Simulation summary

With GGA-PBEsol, we obtain for neutral P(Sb) (next to 3 Al and 1 Ga) in GaAl2PSb2 (P3m1, No. 156) (pure-element reservoirs, 54-atom supercell) (remark: doubtful: it includes the strain energy of another functional's geometry) a formation energy of -0.9 eV.
Calculations on the (10-11) surface of PtCu6 (R-3) (12.9 Å film) with HSE (remark: doubtful: it includes the strain energy of another functional's geometry) yield a γ_surf of 1.5 J/m².
With PBEsol+SOC, we obtain for a (100)-oriented surface of CaPdGa2Ge (I4mm, No. 107) (thickness t = 6.2 Å) (remark: doubtful: it includes the strain energy of another functional's geometry) a γ_surf of 1.0 J/m².
Calculations on ScIn2N3 (Immm, No. 71) with r²SCAN yield an a-axis lattice constant of 3.262 Å, a lattice constant b of 4.644 Å and a unit-cell parameter c of 9.691 Å.
With r²SCAN, we obtain for a (10-10)-oriented surface of Ti2TaZn6 (P6/mmm, No. 191) (thickness t = 12.6 Å) a γ_surf of 1.8 J/m².
Calculations on neutral V(La) in KLaFe2O6 (P4/mmm, No. 123) (40-site supercell) with HISS yield a largest on-site spin moment of 3.644 μB.
With r2SCAN+D3(BJ)+SOC, we obtain for neutral V(Zn) (site 2 of 2) in Cd3Zn4Se7 (R3, No. 146) (pure-element reservoirs, 42-atom supercell) (remark: doubtful: it includes the strain energy of another functional's geometry) a formation energy of 3.7 eV.
With HSE, we obtain for the (101) surface of Zr3Au2In (P4/mmm) (12.0 Å film) a density of states N(E) averaged over approximately EF ± 0.2 eV of 0.765 states/eV per atom.